Calculated properties

We ran r²SCAN on wurtzite Al$_{0.75}$Sc$_{0.25}$N co-doped with Zn on 8.33% of cation sites and O on 8.33% of anion sites (fully relaxed, single Al$_{32}$Sc$_{12}$Zn$_{4}$N$_{44}$O$_{4}$ SQS) (remark: the same calculation in r2SCAN+rVV10 missed its lab check) and found that its electromechanical coupling factor kt² is 16.2 %.